F₂ adsorbate on the clean (0001) surface of ruthenium, coverage 0.99 per nm², reacted: split into 2 × F (on Ru), 1 F-F bond opened by vdW-DF2 -> shortest bond from adsorbate F to surface Ru 2.27 Å